Simulation summary

DFT-r2SCAN run on B6 Re1 Y2 (space group Pbam) finished: 4d-projected electron count per Y site in the occupied bands = 2.0, band center ε_4d − EF of occupied Y states = -3.35 eV, 5d-projected electron count per Re site in the occupied bands = 5.7, band center ε_5d − EF of occupied Re states = -2.46 eV, 2p-projected electron count per B site in the occupied bands = 2.5, band center ε_2p − EF of occupied B states = -3.80 eV
r2SCAN+U+rVV10 run on K2WOCl5 (space group I4mm) finished: 3p-projected electron count per K site in the occupied bands = 6.0, band center ε_3p − E_VBM of occupied K states = -12.23 eV, 5d-projected electron count per W site in the occupied bands = 3.6, band center ε_5d − E_VBM of occupied W states = -3.82 eV, 2p-projected electron count per O site in the occupied bands = 4.6, band center ε_2p − E_VBM of occupied O states = -3.49 eV
r2SCAN+rVV10 run on C28H30N4O14S2 (space group P-1) finished: 2p-projected electron count per C site in the occupied bands = 2.7, band center ε_2p − E_VBM of occupied C states = -5.02 eV, 1s-projected electron count per H site in the occupied bands = 0.6, band center ε_1s − E_VBM of occupied H states = -6.57 eV, 2p-projected electron count per O site in the occupied bands = 4.8, band center ε_2p − E_VBM of occupied O states = -3.75 eV
DFT-r2SCAN run on Ca1 O9 Ra3 Ta2 (space group P-3m1) finished: 5d-projected electron count per Ta site in the occupied bands = 2.4, band center ε_5d − E_VBM of occupied Ta states = -3.05 eV, 2p-projected electron count per O site in the occupied bands = 5.1, band center ε_2p − E_VBM of occupied O states = -1.68 eV
r2SCAN+rVV10 run on C32H32N2O4Zn (space group C2) finished: 2p-projected electron count per C site in the occupied bands = 2.8, band center ε_2p − E_VBM of occupied C states = -5.43 eV, 2p-projected electron count per O site in the occupied bands = 4.5, band center ε_2p − E_VBM of occupied O states = -4.49 eV
r2SCAN+rVV10 run on PrLuSe3 (space group Cmcm) finished: 5d-projected electron count per Pr site in the occupied bands = 1.8, 5d-projected electron count per Lu site in the occupied bands = 1.9, 4f-projected electron count per Lu site in the occupied bands = 14, band center ε_4f − E_VBM of occupied Lu states = -4.66 eV, 4p-projected electron count per Se site in the occupied bands = 4.7, band center ε_4p − E_VBM of occupied Se states = -2.42 eV
r2SCAN+U run on Br2 Cu3 F6 Sn1 (space group C2/m) finished: 4p-projected electron count per Br site in the occupied bands = 5.5, band center ε_4p − EF of occupied Br states = -2.77 eV, 2p-projected electron count per F site in the occupied bands = 5.6, band center ε_2p − EF of occupied F states = -5.28 eV
r2SCAN+U run on Al1 Cr1 O6 Sc2 (space group R3) finished: 2p-projected electron count per O site in the occupied bands = 5.0, band center ε_2p − E_VBM of occupied O states = -3.08 eV
DFT-r2SCAN run on Cu3VSe4 (space group P-43m) finished: 3d-projected electron count per Cu site in the occupied bands = 9.7, band center ε_3d − E_VBM of occupied Cu states = -2.52 eV, 3d-projected electron count per V site in the occupied bands = 3.9, band center ε_3d − E_VBM of occupied V states = -2.54 eV, 4p-projected electron count per Se site in the occupied bands = 4.6, band center ε_4p − E_VBM of occupied Se states = -3.48 eV
r2SCAN+rVV10 run on PtC4O2N2H10Cl2 (space group P-1) finished: 2p-projected electron count per N site in the occupied bands = 3.2, band center ε_2p − E_VBM of occupied N states = -6.48 eV, 1s-projected electron count per H site in the occupied bands = 0.6, band center ε_1s − E_VBM of occupied H states = -5.84 eV, 5d-projected electron count per Pt site in the occupied bands = 8.5, band center ε_5d − E_VBM of occupied Pt states = -1.84 eV
DFT-r2SCAN run on Cu1 La2 Zn2 (space group C2/m) finished: 5d-projected electron count per La site in the occupied bands = 2.6, band center ε_5d − EF of occupied La states = -1.69 eV, 4f-projected electron count per La site in the occupied bands = 0.2, band center ε_4f − EF of occupied La states = -1.24 eV, 3d-projected electron count per Cu site in the occupied bands = 9.7, band center ε_3d − EF of occupied Cu states = -3.13 eV
r2SCAN+U run on Mo1 O5 U1 (space group Pcca) finished: 6d-projected electron count per U site in the occupied bands = 1.5, band center ε_6d − E_VBM of occupied U states = -4.49 eV, 5f-projected electron count per U site in the occupied bands = 2.5, band center ε_5f − E_VBM of occupied U states = -2.04 eV, 4d-projected electron count per Mo site in the occupied bands = 3.5, band center ε_4d − E_VBM of occupied Mo states = -4.70 eV
DFT-r2SCAN run on Zn1 Zr1 (space group Pm-3m) finished: 4d-projected electron count per Zr site in the occupied bands = 3.5, band center ε_4d − EF of occupied Zr states = -1.73 eV, 3d-projected electron count per Zn site in the occupied bands = 9.9, band center ε_3d − EF of occupied Zn states = -7.30 eV
DFT-r2SCAN run on Y2HfO5 (space group Pnma) finished: 4d-projected electron count per Y site in the occupied bands = 1.1, band center ε_4d − E_VBM of occupied Y states = -2.20 eV, 5d-projected electron count per Hf site in the occupied bands = 1.7, band center ε_5d − E_VBM of occupied Hf states = -2.99 eV, 2p-projected electron count per O site in the occupied bands = 4.9, band center ε_2p − E_VBM of occupied O states = -1.74 eV
DFT-r2SCAN run on As1 Ir1 Sr1 (space group P2_13) finished: 5d-projected electron count per Ir site in the occupied bands = 8.3, band center ε_5d − EF of occupied Ir states = -2.51 eV, 4s-projected electron count per As site in the occupied bands = 1.7, band center ε_4s − EF of occupied As states = -11.84 eV, 4p-projected electron count per As site in the occupied bands = 3.9, band center ε_4p − EF of occupied As states = -4.04 eV
DFT-r2SCAN run on Ag1 Ru5 Y6 (space group Immm) finished: 4d-projected electron count per Y site in the occupied bands = 2.0, band center ε_4d − EF of occupied Y states = -1.82 eV, 4d-projected electron count per Ru site in the occupied bands = 7.5, band center ε_4d − EF of occupied Ru states = -1.48 eV, 4d-projected electron count per Ag site in the occupied bands = 9.7, band center ε_4d − EF of occupied Ag states = -5.37 eV
r2SCAN+U run on Ba1 Fe1 Mo2 O8 (space group C2/m) finished: 5p-projected electron count per Ba site in the occupied bands = 5.9, band center ε_5p − E_VBM of occupied Ba states = -12.54 eV, 3d-projected electron count per Fe site in the occupied bands = 6.1, band center ε_3d − E_VBM of occupied Fe states = -3.51 eV, 4d-projected electron count per Mo site in the occupied bands = 3.4, band center ε_4d − E_VBM of occupied Mo states = -5.76 eV
DFT-r2SCAN run on Ga9 Ni4 Sc11 (space group Cmmm) finished: 4p-projected electron count per Ga site in the occupied bands = 2.5, band center ε_4p − EF of occupied Ga states = -2.59 eV
r2SCAN+rVV10 run on Ga1 La2 Sb4 (space group P-4m2) finished: 4p-projected electron count per Ga site in the occupied bands = 2.0, 5s-projected electron count per Sb site in the occupied bands = 1.5, band center ε_5s − EF of occupied Sb states = -9.49 eV, 5p-projected electron count per Sb site in the occupied bands = 3.4, band center ε_5p − EF of occupied Sb states = -2.82 eV
DFT-r2SCAN run on Ba2 Ca1 Ge4 Zn3 (space group P-4m2) finished: 5p-projected electron count per Ba site in the occupied bands = 6.0, band center ε_5p − EF of occupied Ba states = -13.35 eV, 3d-projected electron count per Zn site in the occupied bands = 10, band center ε_3d − EF of occupied Zn states = -7.19 eV, 4s-projected electron count per Ge site in the occupied bands = 1.7, band center ε_4s − EF of occupied Ge states = -7.85 eV
DFT-r2SCAN run on ZrAsS (space group Immm) finished: 4d-projected electron count per Zr site in the occupied bands = 2.8, 4s-projected electron count per As site in the occupied bands = 1.6, band center ε_4s − EF of occupied As states = -10.82 eV, 4p-projected electron count per As site in the occupied bands = 3.5, band center ε_4p − EF of occupied As states = -2.92 eV, 3p-projected electron count per S site in the occupied bands = 4.6
r2SCAN+rVV10 run on Ag1 B1 Se2 (space group C2/m) finished: 4d-projected electron count per Ag site in the occupied bands = 9.9, band center ε_4d − E_VBM of occupied Ag states = -3.53 eV, 2p-projected electron count per B site in the occupied bands = 2.2, 4p-projected electron count per Se site in the occupied bands = 4.4, band center ε_4p − E_VBM of occupied Se states = -3.45 eV
DFT-r2SCAN run on Ba1 F6 Ga1 In1 (space group P3m1) finished: 4s-projected electron count per Ga site in the occupied bands = 0.4, band center ε_4s − E_VBM of occupied Ga states = -7.63 eV, 4p-projected electron count per Ga site in the occupied bands = 0.6, band center ε_4p − E_VBM of occupied Ga states = -5.83 eV, 2p-projected electron count per F site in the occupied bands = 5.6, band center ε_2p − E_VBM of occupied F states = -4.39 eV
DFT-r2SCAN run on Co6 Cr1 Mn5 (space group Immm) finished: 3d-projected electron count per Cr site in the occupied bands = 5.1, band center ε_3d − EF of occupied Cr states = -3.08 eV, 3d-projected electron count per Mn site in the occupied bands = 5.8, band center ε_3d − EF of occupied Mn states = -2.18 eV, 3d-projected electron count per Co site in the occupied bands = 7.8, band center ε_3d − EF of occupied Co states = -2.14 eV
DFT-r2SCAN run on Y3NiPt8 (space group Cm) finished: 4d-projected electron count per Y site in the occupied bands = 2.0, band center ε_4d − EF of occupied Y states = -3.15 eV, 3d-projected electron count per Ni site in the occupied bands = 8.8, band center ε_3d − EF of occupied Ni states = -1.56 eV, 5d-projected electron count per Pt site in the occupied bands = 9.0, band center ε_5d − EF of occupied Pt states = -3.56 eV
DFT-r2SCAN run on O6 Ta1 Tl1 W1 (space group Ima2) finished: 6s-projected electron count per Tl site in the occupied bands = 1.9, band center ε_6s − E_VBM of occupied Tl states = -2.28 eV, 6p-projected electron count per Tl site in the occupied bands = 0.4, band center ε_6p − E_VBM of occupied Tl states = -2.21 eV, 5d-projected electron count per Ta site in the occupied bands = 2.3, band center ε_5d − E_VBM of occupied Ta states = -3.40 eV
r2SCAN+U run on F9 Ni2 Pb1 (space group C2) finished: 2p-projected electron count per F site in the occupied bands = 5.6, band center ε_2p − E_VBM of occupied F states = -3.18 eV
DFT-r2SCAN run on CaY (space group P3m1) finished: 4d-projected electron count per Y site in the occupied bands = 2.1, band center ε_4d − EF of occupied Y states = -0.88 eV
r2SCAN+rVV10 run on Br4 K1 Li1 Na2 (space group Cmcm) finished: 3p-projected electron count per K site in the occupied bands = 6.0, band center ε_3p − E_VBM of occupied K states = -11.91 eV, 4p-projected electron count per Br site in the occupied bands = 5.8, band center ε_4p − E_VBM of occupied Br states = -1.01 eV
DFT-r2SCAN run on Gd1 La1 O8 P2 (space group I-4m2) finished: 4f-projected electron count per Gd site in the occupied bands = 7.1, band center ε_4f − E_VBM of occupied Gd states = -2.52 eV, 3p-projected electron count per P site in the occupied bands = 1.0, band center ε_3p − E_VBM of occupied P states = -4.85 eV, 2p-projected electron count per O site in the occupied bands = 4.9, band center ε_2p − E_VBM of occupied O states = -2.42 eV
DFT-r2SCAN run on Bi1 In7 Sn5 (space group Cm) finished: 5s-projected electron count per In site in the occupied bands = 1.3, band center ε_5s − EF of occupied In states = -4.90 eV, 5p-projected electron count per In site in the occupied bands = 1.8, band center ε_5p − EF of occupied In states = -3.58 eV, 5s-projected electron count per Sn site in the occupied bands = 1.5, band center ε_5s − EF of occupied Sn states = -6.87 eV
r2SCAN+U run on As1 Li3 Mn1 O6 (space group C2) finished: 2p-projected electron count per O site in the occupied bands = 5.0, band center ε_2p − E_VBM of occupied O states = -2.27 eV